formula & case & functional & remark & result \\
\hline
film of FeP$_{2}$(101) (Pnnm) on Al$_{2}$O$_{3}$(100) (C2/m) & - & r2SCAN+rVV10 & - & interfacial work of separation 0.56 J m⁻²; shortest interatomic distance across the interface 2.63 Å; interface dipole (ID) 0.61 eV \\
TaGe$_{2}$/AlN(000$\bar{1}$) interface & - & r2SCAN & - & interface energy E$_{int}$ 2.48 J m⁻² \\
crystalline Hf3NbN4 on amorphous ZrO2 & - & r2SCAN with HSE06 band edges & a learned potential made the glass; doubtful & E$_{F}$ − E$_{v}$ at the interface 4.301 eV \\
crystalline V$_{3}$TiN$_{4}$/a-ZrO$_{2}$ stack & - & r2SCAN with HSE06 band edges & a learned potential made the glass; doubtful & E$_{F}$ − E$_{v}$ at the interface 4.081 eV \\
Ti$_{3}$SiC$_{2}$/InP(001) interface & - & r2SCAN & - & interface energy E$_{int}$ -0.63 J m⁻² \\
a-Ga$_{0.8}$In$_{0.2}$O$_{1.29}$N$_{0.14}$ on top of 4H-SiC & - & r2SCAN with hybrid band edges & a learned potential made the glass & valence band discontinuity (hole barrier) 2.193 eV \\
P4/mmm CoPt(101) on I4/mmm Li2CN2(101) & - & r2SCAN+rVV10 & - & shortest interatomic distance across the interface 2.17 Å; interface dipole (ID) 2.08 eV \\
interface of Al$_{x}$Ga$_{1-x}$N (x = 0.125) with In$_{x}$Ga$_{1-x}$N (x = 0.125) grown on GaN(10$\bar{1}$0) & - & HSE06 with spin–orbit coupling & this method failed a lab check: barrier for holes & VBM of Al$_{0.125}$Ga$_{0.875}$N relative to In$_{0.125}$Ga$_{0.875}$N -0.228 eV \\
interface of β-(Al$_{x}$Ga$_{1-x}$)$_{2}$O$_{3}$ (x = 0.625) with β-AlGaO$_{3}$ grown on β-Al$_{1.25}$In$_{0.25}$Ga$_{0.5}$O$_{3}$(001) & - & a dielectric-dependent hybrid with spin–orbit coupling & this method failed a lab check: barrier for holes & VBM of β-Al$_{1.25}$Ga$_{0.75}$O$_{3}$ relative to β-AlGaO$_{3}$ -0.102 eV \\
TaMoN/BAs(001) interface & - & r2SCAN with HSE06 band edges & this method failed its lab check & E$_{c}$ − E$_{F}$ at the interface 1.32 eV; E$_{F}$ − E$_{v}$ at the interface 0.44 eV \\
Rh(111) coating on β-gallia-structured Ga$_{2}$O$_{3}$(100) & - & r2SCAN+rVV10 & - & metal–substrate distance 2.32 Å \\
interface of In$_{0.75}$Ga$_{0.25}$As$_{0.875}$Sb$_{0.125}$ with Al$_{x}$Ga$_{1-x}$Sb (x = 0.5625) grown on GaSb(001) & - & HSE06 with spin–orbit coupling & - & CBM of Al$_{0.5625}$Ga$_{0.4375}$Sb relative to In$_{0.75}$Ga$_{0.25}$As$_{0.875}$Sb$_{0.125}$ 1.302 eV; VBM of In$_{0.75}$Ga$_{0.25}$As$_{0.875}$Sb$_{0.125}$ relative to Al$_{0.5625}$Ga$_{0.4375}$Sb -0.195 eV; calculated bandgap of In$_{0.75}$Ga$_{0.25}$As$_{0.875}$Sb$_{0.125}$ 0.125 eV; calculated bandgap of Al$_{0.5625}$Ga$_{0.4375}$Sb 1.232 eV \\
TiN(001) coating on La$_{2}$SiO$_{5}$(100) & - & r2SCAN+rVV10 with HSE06 band edges & - & E$_{c}$ − E$_{F}$ at the interface 1.75 eV \\
film of TaB$_{2}$(0001) (P6/mmm) on Si$_{3}$Ge(112) (P$\bar{4}$m2) [diamond structure (110)] & - & r2SCAN+rVV10 & this method failed a lab check: work of separation & interfacial work of separation 4.06 J m⁻² \\
film of CdSnP$_{2}$(100) (I$\bar{4}$2d) on InN(11$\bar{2}$0) (P6$_{3}$mc) & - & r2SCAN+rVV10 & - & interfacial work of separation 1.35 J m⁻²; shortest interatomic distance across the interface 1.74 Å; interface dipole (ID) 0.17 eV \\
KAuO$_{2}$(011) (Pmmm)/CrGeTe$_{3}$(0001) (R$\bar{3}$) heterostructure & - & r2SCAN+rVV10 with HSE06 band edges & - & VBM of KAuO$_{2}$ relative to CrGeTe$_{3}$ -0.99 eV; CBM of KAuO$_{2}$ relative to CrGeTe$_{3}$ 1.25 eV \\
Pt segregated on the Ti site at the C49-TiSi$_{2}$(021)/Si(110) contact interface & incorporated dose: 0.6x10^14 at/cm2 & r2SCAN & another sort of site lies lower; a nearly equal site gives another shift; the contact is strongly strained; an idealized interface; this method failed its lab check & segregation energy referenced to the C49-TiSi$_{2}$ interior (negative favours the interface) -1.81 eV \\
film of ScPtSb(110) (F$\bar{4}$3m) on SnO$_{2}$(110) (P4$_{2}$/mnm) & - & r2SCAN+rVV10 & - & interfacial work of separation 1.53 J m⁻²; shortest interatomic distance across the interface 2.07 Å; interface dipole (ID) -1.49 eV \\
Be impurity on the Ga site at the Au(001)/GaAs(001) interface & incorporated dose: 0.78x10^14 at/cm2 & r2SCAN & a nearly equal site gives another shift; the reference site may not be converged; an idealized interface; this method failed its lab check on Si and Ge & energy of segregation to the interface from within GaAs -0.29 eV \\
IrGe/GaN(000$\bar{1}$) interface & - & r2SCAN with HSE06 band edges & this method failed its lab check & E$_{c}$ − E$_{F}$ at the interface 0.68 eV; E$_{F}$ − E$_{v}$ at the interface 2.48 eV \\
Fm-3m NiO(100) on Pnnm RuP2(101) & - & r2SCAN+rVV10 with HSE06 band edges & - & VBM of NiO relative to RuP$_{2}$ -1.31 eV; CBM of NiO relative to RuP$_{2}$ 2.28 eV \\
Hf$_{2}$Pd/3C-SiC(001) interface & - & r2SCAN & - & interface energy E$_{int}$ 0.96 J m⁻² \\
Sb in place of Si at the interface of SiO2 on Si(110), abrupt model & 1.59×10¹⁴ per cm² & HSE06 & a nearly equal site gives another shift; energies inside the oxide are probably several eV too high; an idealized interface; this method failed its lab check & relative energy when substituting for Si in the bulk-like region of Si (main interface site = 0) -0.01 eV; solute energy relative to the main interface site (Si site, third atomic layer on the Si side) 0.04 eV; E(Si site, 2nd atomic layer of Si) − E(main interface site) 0.00 eV; ΔE (substituting for Si in bulk SiO$_{2}$, relative to the main interface site) 5.34 eV \\
a-Zr$_{0.9}$Ti$_{0.1}$O$_{2}$ on top of 4H-SiC & - & r2SCAN & a learned potential made the glass & density ρ of the insulating film 5.157 g/cm^3; relative permittivity of the insulating film at optical frequencies 4.598 \\
interface of β-Ga$_{2}$O$_{3}$ with β-AlIn$_{x}$Ga$_{1-x}$O$_{3}$ (x = 0.25) grown on β-AlIn$_{0.25}$Ga$_{0.75}$O$_{3}$(001) & - & a dielectric-dependent hybrid with spin–orbit coupling & this method failed a lab check: barrier for holes & VBM of β-Ga$_{2}$O$_{3}$ relative to β-AlIn$_{0.25}$Ga$_{0.75}$O$_{3}$ 0.135 eV \\
Au(001) coating on YAlO$_{3}$(001) & - & r2SCAN+rVV10 & this method failed a lab check: a work of adhesion's change between two substrates & interfacial work of separation 1.02 J m⁻²; metal–substrate work of adhesion W$_{a}$ (not exceeding 2σ_metal) 1.02 J m⁻²; θ$_{c}$ 105 deg \\
film of MnIr(110) (P4/mmm) on La$_{2}$O$_{3}$(01$\bar{1}$1) (P$\bar{3}$m1) & - & r2SCAN+rVV10 & - & shortest interatomic distance across the interface 1.89 Å; interface dipole (ID) 1.78 eV \\
BeS(110) (F$\bar{4}$3m)/Ba$_{2}$BiSbO$_{6}$(11$\bar{2}$0) (R$\bar{3}$) heterostructure & - & r2SCAN+rVV10 with HSE06 band edges & - & VBM of BeS relative to Ba$_{2}$BiSbO$_{6}$ 0.56 eV; CBM of BeS relative to Ba$_{2}$BiSbO$_{6}$ 1.94 eV \\
film of WSi$_{2}$(001) (I4/mmm) on AgInO$_{2}$(01$\bar{1}$2) (R$\bar{3}$m) & - & r2SCAN+rVV10 & - & shortest interatomic distance across the interface 1.70 Å; interface dipole (ID) 0.53 eV \\
film of Cd(10$\bar{1}$1) (P6$_{3}$/mmc) on CoO(100) (Fm$\bar{3}$m) & - & r2SCAN+rVV10 & - & shortest interatomic distance across the interface 2.49 Å; interface dipole (ID) 0.54 eV \\
F-43m BP(111)B on P63/mmc LiO(0001) & - & r2SCAN+rVV10 & - & interfacial work of separation 2.82 J m⁻²; shortest interatomic distance across the interface 1.30 Å; interface dipole (ID) 1.75 eV \\
I4/mmm Pt2Si(100) on P4/nmm TaMoN(001) & - & r2SCAN+rVV10 & - & interfacial work of separation 2.03 J m⁻²; shortest interatomic distance across the interface 2.57 Å; contact potential difference (CPD) 2.66 eV \\